We ran r2SCAN meta-GGA on Cd_i diffusion in MoN (space group Pnma) (axes b < c < a) and found that its Q_Bader(Cd), lowest-energy state is 0.91 e, its local magnetic moment on Cd in the most stable configuration is 0 μ_B, its ΔV_rel (ground state) is 29.0 Å³, its closest Cd-N contact in the lowest-energy structure is 2.27 Å and its closest Cd-Mo contact in the lowest-energy structure is 2.77 Å. We ran r²SCAN+rVV10 on one Cd atom on free-standing monolayer 1T-SnS2 with one S vacancy in the upper face (where it lands from below) and found that its Q_B(Cd) is 0.88 e and its shortest Cd–S distance d_min is 2.37 Å. When isolated Cd atom on free-standing monolayer octahedral (1T) PtSe2 with one Pt site vacant (where it lands from below) is calculated with r²SCAN+rVV10, the Q_B(Cd) is 0.62 e, the μ_Cd (Hirshfeld) is 0.07 μ_B, the total spin moment of the cell is 2 μ_B, the shortest Cd–Pt distance d_min is 2.67 Å and the shortest Cd–Se distance d_min is 2.68 Å. When Cd diffusion via vacancies in Ti2AlN (space group P63/mmc) (on Al's site, paired with a vacancy of Al) is calculated with r2SCAN meta-GGA, the Q_Bader(Cd), lowest-energy state is -1.19 e, the local magnetic moment on Cd in the most stable configuration is 0.01 μ_B, the ΔV_rel (ground state) is 4.8 Å³, the closest Cd-Ti contact in the lowest-energy structure is 2.84 Å and the closest Cd-Al contact in the lowest-energy structure is 2.95 Å. We ran r2SCAN meta-GGA on Cd diffusion via vacancies in TiSi (space group Pnma) (on Si's site, paired with a vacancy of Si, axes b < c < a) and found that its Bader charge on Cd at the saddle point is -0.86 e, its m_Cd at the TS is 0 μ_B, its defect relaxation volume in the saddle-point configuration is 14.9 Å³, its nearest cadmium-silicon distance at the transition state is 2.49 Å and its nearest cadmium-titanium distance at the transition state is 2.63 Å. When one Cd atom on free-standing monolayer 1H-MoSe2 with O in place of one Se of the upper face (where it lands from below) is calculated with r²SCAN+rVV10, the Q_B(Cd) is 0.08 e, the μ_Cd (Hirshfeld) is 0.00 μ_B, the total spin moment of the cell is 0.0 μ_B and the shortest Cd–Se distance d_min is 3.45 Å.